DFT results

According to DFT (r2SCAN), the Ca-Ag-Al compound Ca₂Ag₅Al₅ (Amm2, no. 38) has a N_3d(EF) of Ca in states/(eV·Ca atom) of 0.35, a N_4d(EF) of Ag in states/(eV·Ag atom) of 0.039 and a N_3p(EF) of Al in states/(eV·Al atom) of 0.28.
At the DFT (r2SCAN) level, yttrium palladium sulfide (Y₆Pd₂S) (P2₁/c, no. 14) shows a formation energy of -0.91 eV per atom.
According to hybrid DFT (HSE06), ScSbSe (P4/nmm) has a computed bandgap energy of 0.00 eV.
At the DFT (r2SCAN) level, the Ta-Mo-Os compound Ta₆Mo₂Os (C2/m, no. 12) shows a CIELAB lightness L* of 79, an a* of 1, a CIELAB b* (+ yellow, − blue) of 0.00 and a metric chroma C*ab of 1.
At the DFT (r2SCAN) level, nickel gold selenide (NiAuSe₂) (P2₁/m, no. 11) shows a density of states at the Fermi level with spin-orbit coupling of 0.32 per eV per atom.
At the r²SCAN+rVV10 level, Y₆GeSb₂Se₃ (C2/m, no. 12) shows a centre of gravity of the occupied Sb 5s states with respect to the Fermi energy of -9.88 eV, a number of electrons in occupied 5p states per Sb atom of 3.9, a centre of gravity of the occupied Sb 5p states with respect to the Fermi energy of -2.89 eV, a number of electrons in occupied 4p states per Se atom of 4.7 and a centre of gravity of the occupied Se 4p states with respect to the Fermi energy of -4.82 eV.
According to DFT (r2SCAN), zirconium nickel germanide (ZrNiGe₂) (P4/nmm, no. 129) has a number of electrons in occupied 4p states per Ge atom of 2.9 and a centre of gravity of the occupied Ge 4p states with respect to the Fermi energy of -3.28 eV.
According to DFT (r2SCAN), barium gallium iridium oxide (Ba₂GaIrO₆) (Fm3̄m, no. 225) has a formation energy of -2.09 eV per atom.
At the DFT (r2SCAN) level, HfZrCoNi (F-43m) shows a λ at the reflectance dip of 450 nm and a reflectance at the dip of 42 %.
According to DFT (r2SCAN), Ba₃RuC₃N₃ (P6₃/m, no. 176) has a formation energy of -0.70 eV per atom.
At the DFT (r2SCAN) level, the W-Ru-Ir compound WRuIr₆ (P4/mmm, no. 123) shows a volume of 14.3 Å^3/atom.
According to r²SCAN+U, copper magnesium plutonium oxide (CuMgPu₂O₈) (Cmmm, no. 65) has an energy above hull (E_hull) of 121 meV/atom and a theoretical density of 8.03 g/cm^3.
At the r²SCAN+rVV10 shifted to the HSE06 gap level, thallium yttrium neptunium telluride (Tl₃Y₂NpTe₆) (C2/m, no. 12) shows a computed absorption onset energy minus bandgap of 1.00 eV, a direct absorption onset at α = 10 μm⁻¹ of 2.28 eV, a direct optical absorption coefficient α at λ = 589 nm of 3.4 per μm and a limiting efficiency of a 0.5-micrometre-thick solar cell based on the direct absorption spectrum of 9.6 %.
According to DFT (r2SCAN), the Ag-Zn-Ga compound Ag₂Zn₃Ga₈ (Cmmm, no. 65) has a number of electrons in occupied 4p states per Ga atom of 2.2 and a centre of gravity of the occupied Ga 4p states with respect to the Fermi energy of -3.86 eV.
At the r²SCAN shifted to the HSE06 gap level, AgTeO3 (P21/m) shows a static index of refraction (electronic only) of 2.16, a high-frequency dielectric constant of 4.68, a real refractive index (589 nm) of 2.25, a zero-frequency electronic birefringence Δn(0) of 0.073, a birefringence (λ = 589 nm) of 0.097 and a νd of 15.
According to DFT (r2SCAN), the V-Mn-Ru-Ga compound VMnRuGa (P4mm, no. 99) has an imaginary part of the dielectric constant due to interband transitions at 3 eV of 25 and an imaginary part of the dielectric constant due to interband transitions at 5 eV of 9.8.